Formula; Symmetry; System; Theory; Computed band gap [eV]; expt.
rhombohedral CrSb₃S₈; R3̄m; free-standing 2D crystal, 2L; HSE03; 0.00; -
rammelsbergite (nickel diarsenide); Pnnm; (100) facet, thickness t = 7.1 Å; PBEsol; 0.00; bulk NiAs2 (β, rammelsbergite, marcasite type, Pnnm): band gap = 0.05 eV (ceramic, thermal gap, approximate, from data at 400-500 K, resistivity vs temperature)
Zr5RuFe4; P4/mmm; (110) surface, 4.5 Å film; HSE06; 0.00; -
NaAuO2; Cmcm; (100) surface, 9.0 Å film; HISS; 3.31; -
rhombohedral Hf₃NbN₄; R3̄m; -; PBEsol; 0.00; -
orthorhombic Pb₄S₃Se; Pmmn; -; HSE06; 0.86; -
trigonal MgZn₂SSe₂; P3m1; (112̄0) facet, thickness t = 4.0 Å; AM05; 3.05; -
tetragonal Gd₂Pd₂In; P4/mbm; -; HSE06; 0.00; -
zinc-blende lithium chloride; -; -; HSE06; 7.36; LiCl (phase not stated): band gap = 9.4 eV (minimum gap)
AuAgSn2; P21/m; (010) surface, 6.5 Å film; sX-LDA; 0.00; -
tetragonal CaPdBN; P4/nmm; (100) facet, thickness t = 9.3 Å; PBEsol; 0.00; -
tetragonal SrAg₂Al₂; P4/nmm; (110) facet, thickness t = 8.8 Å; HSE12s; 0.00; -
NiAs-type titanium monosulfide; -; -; HSE06; 0.00; -
monoclinic Ag₄Si₂Te₅Se; Cm; -; r2SCAN; 0.00; -
tetragonal Nb₅Ru; P4/mmm; -; HISS; 0.00; -
orthorhombic strontium orthogermanate (Sr₂GeO₄); Fddd; -; HISS; 6.15; -
trigonal Li₂NbF₆; P3̄1m; (101̄0) facet, thickness t = 17.1 Å; vdW-DF3-opt2; 0.00; -
monoclinic BiSbSSeTe; Pm; -; evGW0@r2SCAN; 0.55; -
monoclinic KCuH₂; C2/m; (110) facet, thickness t = 16.6 Å; HSE06; 2.50; -
orthorhombic Zn₃S₂Se; Cmc2₁; (110) facet, thickness t = 3.8 Å; HSE12s; 4.17; -
tetragonal RhNi₂Al₃; P4/mmm; -; HSE06; 0.00; -
tetragonal MgHg₂Zn₂Se₅; I4̄m2; (100) facet, thickness t = 4.2 Å; HSE06; 2.52; -
monoclinic Mg₅YAg₆; P2/m; (001) facet, thickness t = 7.1 Å; HSE06; 0.00; -
rhombohedral Y₂Pt₆P; R3̄m; -; HSE03; 0.00; -